According to TASK, near-interfacial arsenic vacancy in the Al$_{2}$O$_{3}$/In$_{0.5}$Ga$_{0.5}$As(110) system (distance into In$_{0.5}$Ga$_{0.5}$As from interface 1 of 3.1 Å, interface 1 being the upper (110) face of In$_{0.5}$Ga$_{0.5}$As against Al$_{2}$O$_{3}$, neighbours 2 Ga + 2 In) (remark: one site in one model; includes a wider rearrangement of the stack; not converged with the cell's size; the same calculation in HSE06 missed its lab check) has an effective U for charge state +1 of 1.19 eV, an effective U for charge state 0 of 0.11 eV, an effective U for charge state -1 of 0.56 eV and an effective U for charge state -2 of 0.09 eV.